DFT results

monoclinic HfO$_2$ (space group No. 14), Lu-on-Hf substitution complexed with a Sn-on-Hf substitution, ground-state structure at each charge state q by r2SCAN meta-GGA (remark: not checked against measurements) -> algebraically smallest eigenvalue of P$_{ij}$, the elastic dipole tensor, in the -1 charge state with E$_F$ at the valence-band edge (positive if the crystal expands) 3.6 eV, middle eigenvalue of the elastic dipole tensor, charge state -1, E$_F$ at the valence band maximum (positive for lattice expansion) 6.2 eV, highest principal component of the elastic dipole tensor, P$_{max}$ (charge state -1, Fermi level at the valence band maximum, positive for expansion of the host) 13.0 eV
4H-SiC (space group No. 186), Be-on-Si substitution complexed with a Mg-on-Si substitution, ground-state structure at each charge state q by HSEsol (remark: the spin is unsure; not checked against measurements) -> algebraically smallest eigenvalue of P$_{ij}$, the elastic dipole tensor, in the -1 charge state with E$_F$ at the valence-band edge (positive if the crystal expands) -6.2 eV, middle eigenvalue of the elastic dipole tensor, charge state -1, E$_F$ at the valence band maximum (positive for lattice expansion) 9.8 eV, highest principal component of the elastic dipole tensor, P$_{max}$ (charge state -1, Fermi level at the valence band maximum, positive for expansion of the host) 19.0 eV
GaN, Be-on-Ga substitution complexed with interstitial Li, ground-state structure at each charge state q by DD-r2SCAN (remark: not checked against measurements) -> lowest principal value of the force dipole tensor at defect charge q = 0 (positive when it dilates the crystal) -5.6 eV, intermediate eigenvalue of the elastic dipole tensor in charge state 0 (positive for lattice expansion) -3.7 eV, P$_1$ in the 0 charge state (elastic dipole principal values ordered P$_1$ ≥ P$_2$ ≥ P$_3$, positive for dilatation of the crystal) -1.9 eV